Computed values

One Xe atom in glassy TiSi2O6 (at one cell's bottleneck, in a ring of 2 Ti, 5 Si and 7 O atoms, centred 1.53 Å from the nearest atom of the undisturbed glass, closest contact Xe to Ti 2.74 Å) was studied in PBE0-D3(BJ) on r2SCAN+rVV10 geometries (remark: not checked against measurements; a learned potential made the glass; bonds of the glass change), where its energy barrier for permeation from the gas phase to the highest saddle point on the most favourable path through the glass equals 2.67 eV and its diffusion energy barrier ΔE_diff (top of the easiest pathway through the glass, with the lowest-energy site as zero) equals 2.91 eV.